formula & symmetry & functional & result \\
\hline
Magnéli phase V$_3$O$_5$ & P2/c, #13 & derived from Berry phases for the Born charges (r2SCAN+U) & largest principal Born charge of V 6.52 e \\
Ba$_3$Ti$_2$O$_7$ & I4/mmm, #139 & r2SCANh & computed band gap 3.16 eV \\